1. SnCdPb3S5 (R3m): r2SCAN lowest optical phonon at the zone centre (negative if imaginary) 25.84 cm⁻¹